Within GFN1-xTB (tight binding), germanium-IV ((110)-plane biaxial strain: -1.5%) is found to have a N(E) within ~0.2 eV of E$_F$ of 0.185 states/eV per atom, a strain energy of 3.748 meV per atom and a mean biaxial stress (tension positive) of -1.762 GPa.
boron arsenide (space group P6$_3$/mmc, #194) was studied in GFN1-xTB (tight binding) (remark: doubtful: it relaxed to a cell whose proportions differ from the given one's by over 8%), where its N(E) within ~0.2 eV of E$_F$ equals 0.406 states/eV per atom, its mean magnitude of the group velocity on the Fermi surface equals 10.03 10⁵ m/s and its E − E$_{ZB}$ equals 992.8 meV per atom.
Within WC, ordered NiGe$_{0.5}$Si$_{0.5}$ (space group Pmm2, #25) is found to have a N(E) within ~0.2 eV of E$_F$ of 0.310 states/eV per atom and a mean magnitude of the group velocity on the Fermi surface of 5.857 10⁵ m/s.
CuO$_6$Pb$_2$W (space group I4/m, #87) was studied in GGA-PBE, where its N(E) within ~0.2 eV of E$_F$ equals 0.295 states/eV per atom.
Within r2SCAN meta-GGA, Ge$_3$PbSi$_2$ (space group P3m1, #156) is found to have a N(E) within ~0.2 eV of E$_F$ of 0.125 states/eV per atom.
LiMg$_2$Pt (space group Fm-3m, #225) ((111)-plane biaxial strain: -1%) was studied in TPSS, where its N(E) within ~0.2 eV of E$_F$ equals 0.361 states/eV per atom and its mean magnitude of the group velocity on the Fermi surface equals 8.308 10⁵ m/s.
Within GGA-PBE, PtSi (space group P63mc) is found to have a N(E) within ~0.2 eV of E$_F$ of 0.331 states/eV per atom, a mean magnitude of the group velocity on the Fermi surface of 9.193 10⁵ m/s, a Voigt–Reuss–Hill shear modulus of 9.61 GPa, a Young's modulus (Voigt–Reuss–Hill average) of 27.96 GPa and a ΔE relative to Pnma of 269.0 meV per atom.
CGe$_2$Si$_2$Sn (space group P3m1, #156) was studied in r2SCAN+rVV10, where its N(E) within ~0.2 eV of E$_F$ equals 0.249 states/eV per atom.